B2 IrAl (space group Pm-3m), [110] axis strained uniaxially by +3%
functional: HSE06 hybrid DFT
calculated band gap: 0.0 eV

Pb2 S4 Sn1 Zn1 (space group Pm), pressure: 4 GPa
functional: HSE06 hybrid DFT
volume: 25 Å³ per atom

B4 C1 Cl6 O1 (space group R3m), pressure: 1 GPa
functional: r²SCAN+D4
remark: doubtful
hole mass (harmonic mean over directions): 5.747 m_e

P2 Rb1 Tl1 Zn2 (space group P-3m1)
functional: DFT-LDA
remark: doubtful: it includes the strain energy of another functional's geometry
formation energy: -0.2 eV per atom